Calculated properties

When CoSe [P-3m1] is calculated with DFT (LDA), the density of states within about 0.4 eV of the Fermi energy is 0.956 states/eV per atom. We ran r2SCAN+rVV10 on an Au-for-Cu substitution (Au_Cu) (site 2 of 4) in zeta-Cu10Sn3 [P6_3/m, no. 176] (1 in 20) and found that its density of states within about 0.4 eV of the Fermi energy is 0.218 states/eV per atom. We ran DFT-PBEsol on neutral B in an interstitial position (B_i) in zirconium tantalum niobium nitride Zr2TaNbN4 [P3m1, no. 156] (32-atom cell) and found that its density of states within about 0.4 eV of the Fermi energy is 0.307 states/eV per atom. We ran DFT-PBEsol on a Ca-for-Mg substitution (Ca_Mg) (next to 1 Mg, 9 Ni, 3 Rh and 3 Y) in Mg3YRhNi7 intermetallic [Cm, no. 8] (1 in 9) and found that its density of states within about 0.4 eV of the Fermi energy is 0.914 states/eV per atom.